Ba3Pd2Cu (space group Pnma) by r²SCAN+rVV10 -> net spin moment 0.00 Bohr magnetons per atom
InSiTe3 (space group P-31m, trigonal) by the RPA on parting layers (on PBEsol's orbitals, with r²SCAN+rVV10's spacing and relaxation) -> exfoliation energy in the random phase approximation 16.2 meV/Å^2